DFT results

## V_N–O complex near the Si3N4/polar GaN interface, 3.9 Å into the GaN from interface 1, the Ga face, (0001), of GaN against Si3N4
HISS results
remark: one site in one model; shallow levels aren't counted
stable charge state across the GaN band gap: 1 e

## a Ga vacancy with added 3 H near the interface of Al2O3 on GaN(0001), 0.8 Å into the GaN from interface 1, the Ga face, (0001), of GaN against Al2O3
r²SCAN results
remark: one site in one model; shallow levels aren't counted
stable charge state across the GaN band gap: 0.00 e

## Ga DB (N_3 back-bonds) with added F near the SiO2/GaN(1-100) interface, 0.7 Å into the GaN from interface 2
HISS results
remark: one site in one model; shallow levels aren't counted; a lower structure may be missing
stable charge state across the GaN band gap: 0.00 e